| Formula | Space group | System | Method | Result |
|---|---|---|---|---|
| ordered Ge₀.₆₂₅Si₀.₃₇₅ | P3m1, trigonal | +1.5% biaxial strain in the (0001) plane, other dimensions held | PET-MAD-S 1.6 (machine-learned potential) | strain energy per atom 5.520 meV atom⁻¹; direction-averaged in-plane stress σ_ip (positive for tension) 2.621 GPa |
| TaP | I41md | -4.5% uniaxial strain along [100], other dimensions held | PET-OMAD-S (machine-learned potential) | strain energy per atom 36.14 meV atom⁻¹; stress along the uniaxial loading direction (positive for tension) -17.54 GPa |
| In₅BN₄P₂ | P3m1, trigonal | +2% biaxial strain in the (0001) plane, other dimensions held | PBEsol | strain energy per atom 9.724 meV atom⁻¹; direction-averaged in-plane stress σ_ip (positive for tension) 4.674 GPa |
| 10H-SiC | P3m1, trigonal | -3.6% uniaxial strain along [0001] | PBEsol | strain energy per atom 24.07 meV atom⁻¹; stress along the uniaxial loading direction (positive for tension) -20.10 GPa |